r2SCAN run on orthorhombic Y2Fe2Ir3B4 [Fmmm] finished: number of electrons in occupied 2p states per B atom = 2.6, EF-referenced center of mass of the occupied B 2p partial DOS = -4.47 eV
r2SCAN+rVV10 run on KLiBe2Cl6 [R-3] finished: number of electrons in occupied 3p states per K atom = 6.0, occupied K 3p band centre relative to the VBM = -10.77 eV, number of electrons in occupied 3p states per Cl atom = 5.5, occupied Cl 3p band centre relative to the VBM = -1.18 eV